[r2SCAN+rVV10] perovskite-type BaZrO3 in which gallium replaces 1 of the zirconium atoms and fluorine replaces 1 of the oxygen atoms in 8 formula units, energetically preferred among sampled configurations, mechanically free, P4 structure (remark: not checked against measurements): ⟨Ba–X⟩ bond length = 2.944 Å, minimum bond length around Ba = 2.859 Å, ECoN(Ba) = 11.9, maximum Ba displacement from the ideal position = 0.06 Å, ⟨Zr–X⟩ bond length = 2.091 Å, minimum bond length around Zr = 1.984 Å